## Rh(CO)⁻ + NO channel of dissociative attachment to Rh(CO)(NO) in the gas phase
r2SCAN-D4//ωB97X-D3(BJ) results
remark: not checked against measurements
thermodynamic threshold energy at 0 K: 1.49 eV